Computed values

formula  symmetry  theory  remark  formation energy [eV per atom]
AgAlSiS4  I-4  PBEsol  -  -0.73
Ca2AgInTe4  I-42m  HSE06  -  -0.96
MnNi₁₀Sn  No. 12  HSE06  doubtful: the cell isn't fully relaxed  -0.18
RbS₄TlY₂  No. 187  PBEsol+SOC  -  -1.71
BaP₂RhRu  No. 119  TPSS  -  -0.98
Sc₂Te₄Ti  No. 65  PET-OMat-S (machine-learned potential)  -  -1.02
RhTi₄Zr  No. 123  AM05  doubtful: it includes the strain energy of another functional's geometry  -0.28
Ni6SnAs  P4/mmm  N12  -  -0.34